DFT results

Formula & Symmetry & Theory & Remark & Formation energy referenced to the Cm phases of Si$_2$C$_3$ and Ge$_2$C$_3$ [meV atom⁻¹] \\
\hline
SiGe3C6 & Cm & optB86b-vdW & doubtful: it includes the strain energy of another functional's geometry & 7.295 \\